Calculated properties

According to a mean-field microkinetic model on optB88-vdW//rev-vdW-DF2 (worse than guessing on published processes), thermal ALD of MoSi2 on Si-terminated hexagonal MoSi2(10-11) from Mo((CH3)3CN)2(N(CH3)2)2, then SiHCl3, then H2 (doses: 10 Pa for 2 s then 100 Pa for 10 s then 100 Pa for 10 s, with 5 s purges) (remark: this model missed its lab check; growth from the precursor alone may be false; the model has no sink for the precursor's carbon, so any that stays limits growth; some by-products' volatility is assumed; saturation is unsure, as dense layers rebuild the surface; no growth of MoSi2, with solid Si3N4 favoured; that may be false, as this functional puts deposition too far uphill; not yet steady) has a net Mo loading per cycle at T = 300 °C of 0.012 atoms/nm² and a net Si loading per cycle at T = 300 °C of 0.0073 atoms/nm².
At the level of a mean-field microkinetic model on r²SCAN+rVV10//rev-vdW-DF2 (worse than guessing on published processes), thermal ALD of Mo5Si3 on Si-terminated Mo5Si3(110) from Mo((CH3)3CN)2(N(CH3)2)2, then SiCl4, then H2 (doses: 10 Pa for 2 s then 100 Pa for 10 s then 100 Pa for 10 s, with 5 s purges) (remark: this model missed its lab check; growth from the precursor alone may be false; the model has no sink for the precursor's carbon, so any that stays limits growth; some by-products' volatility is assumed; saturation is unsure, as dense layers rebuild the surface; no growth of Mo5Si3, with solid Si3N4 favoured; that may be false, as this functional puts deposition too far uphill) shows a net Mo loading per cycle at T = 400 °C of 0.00 atoms/nm² and a net Si loading per cycle at T = 400 °C of 0.061 atoms/nm².
According to a mean-field microkinetic model on optB88-vdW//rev-vdW-DF2 (worse than guessing on published processes), thermal ALD of Mo on Mo(111) from MoOCl4, then NH3 (doses: 10 Pa for 2 s then 100 Pa for 10 s, with 5 s purges) (remark: this model missed its lab check; saturation is unsure, as dense layers rebuild the surface; etching; that may be false, as this functional puts deposition too far uphill) has a net Mo loading per cycle at T = 400 °C of -28 atoms/nm².
According to a mean-field microkinetic model on r²SCAN+rVV10//rev-vdW-DF2 (worse than guessing on published processes), thermal ALD of Mo2N on Mo/N-terminated β-Mo2N(001) from Mo((CH3)3CN)2(N(CH3)2)2, then N2H4 (doses: 10 Pa for 2 s then 100 Pa for 10 s, with 5 s purges) (remark: this model missed its lab check; the model lacks some of a nitride's states, so a lack of growth may be false; the model has no sink for the precursor's carbon, so any that stays limits growth; saturation is unsure, as dense layers rebuild the surface; no growth of Mo2N; that may be false, as this functional puts deposition too far uphill) has a net Mo loading per cycle at T = 400 °C of 0.018 atoms/nm² and a net N loading per cycle at T = 400 °C of 0.018 atoms/nm².